* tetragonal (P42/nmc) HfO2 with Ta on 6.25% of the cation sites and N on 3.12% of the anion sites, stress-free, one quasi-random Hf30Ta2O62N2 cell: r2SCAN+rVV10 (remark: the tetragonal cell is distorted, and is tetragonal only on average) mean qB(Ta) 2.93 e, mean qB(Hf) 2.73 e, mean qB(O) -1.36 e, mean qB(N) -1.67 e
* tetragonal (P42/nmc) ZrO2 with Ba on 3.12% of the cation sites and Ta on 6.25% of the cation sites, stress-free, one quasi-random Zr29Ta2BaO64 cell: r2SCAN+rVV10 mean qB(Ta) 3.00 e, mean qB(Zr) 2.69 e, mean qB(Ba) 1.54 e, mean qB(O) -1.34 e
* TaN in P-62m: r²SCAN average Bader atomic charge, Ta 1.67 e, average Bader atomic charge, N -1.67 e
* tetragonal (P42/nmc) ZrO2 with Ta on 3.12% of the cation sites and N on 1.56% of the anion sites, stress-free, one quasi-random Zr31TaO63N cell: r2SCAN+rVV10 mean qB(Ta) 2.89 e, mean qB(Zr) 2.70 e, mean qB(O) -1.35 e, mean qB(N) -1.62 e